With PET-OMat-S (machine-learned potential), we obtain for FeBiSc2O6 (Cm) a Hill-averaged shear modulus G_H of 23.58 GPa, a VRH Young's modulus of 61.68 GPa, a VRH Poisson's ratio of 0.308, a polycrystalline longitudinal sound velocity of 4.518 km/s, a transverse elastic wave velocity in the polycrystal of 2.380 km/s and a Debye temperature (elastic) of 302.4 K.
Calculations on PbSiGe2 (P3m1) with MACE-MPA-0 (machine-learned potential) yield a Hill-averaged shear modulus G_H of 19.20 GPa, a VRH Young's modulus of 51.24 GPa, a single-crystal elastic constant C11 of 79.32 GPa, a single-crystal elastic constant C12 of 37.33 GPa, a single-crystal elastic constant C13 of 35.56 GPa and a single-crystal elastic constant C33 of 88.14 GPa.
Calculations on Si3N4 (I-43d) (in the unit cell of Ge3N4) with DFT (PBE) yield a Hill-averaged shear modulus G_H of 128.3 GPa, a VRH Young's modulus of 280.8 GPa, a single-crystal elastic constant C11 of 241.7 GPa, a single-crystal elastic constant C12 of 51.90 GPa and a single-crystal elastic constant C44 of 157.1 GPa. In the lab, unstrained Si3N4 (P63/m) shows a shear modulus of 120 GPa (ceramic, 298 K, hot-pressed with MgO sintering aid). In the lab, unstrained Si3N4 (phase not stated) shows a Young's modulus of 300 GPa (ceramic, approximate).
Calculations on AlGa3N4 (R-3m) with MACE-MPA-0 (machine-learned potential) yield a Hill-averaged shear modulus G_H of 122.2 GPa, a VRH Young's modulus of 307.4 GPa, a single-crystal elastic constant C11 of 421.0 GPa, a single-crystal elastic constant C12 of 127.7 GPa, a single-crystal elastic constant C13 of 85.55 GPa and a single-crystal elastic constant C33 of 464.3 GPa.
Calculations on Mn8CN (Fm-3m) with MACE-MPA-0 (machine-learned potential) yield a Hill-averaged shear modulus G_H of 100.6 GPa, a VRH Young's modulus of 245.2 GPa, a single-crystal elastic constant C11 of 326.2 GPa, a single-crystal elastic constant C12 of 54.68 GPa, a single-crystal elastic constant C44 of 82.21 GPa and a VRH Poisson's ratio of 0.218.
Calculations on CuIn5O8 (F-43m) with MACE-MPA-0 (machine-learned potential) yield a Hill-averaged shear modulus G_H of 42.82 GPa, a VRH Young's modulus of 113.7 GPa, a single-crystal elastic constant C11 of 153.1 GPa, a single-crystal elastic constant C12 of 88.80 GPa, a single-crystal elastic constant C44 of 51.86 GPa and a VRH Poisson's ratio of 0.328.
Calculations on TaNb5N6 (Pmm2) with PET-OMat-S (machine-learned potential) yield a Hill-averaged shear modulus G_H of 214.2 GPa and a VRH Young's modulus of 525.7 GPa.
With DFT (PBEsol), we obtain for cubic GeS (Fm-3m) a Hill-averaged shear modulus G_H of 53.76 GPa, a VRH Young's modulus of 129.2 GPa, a single-crystal elastic constant C11 of 199.7 GPa, a single-crystal elastic constant C12 of 8.44 GPa, a single-crystal elastic constant C44 of 35.83 GPa and a VRH Poisson's ratio of 0.202.